BiNb₆Sb [Pm3̄, cubic]
functional: HSEsol
remark: doubtful: it includes the strain energy of another functional's geometry
alloy formation enthalpy from the Pm3̄n parent compounds Nb₃Sb and Nb₃Bi: 3.345 meV/atom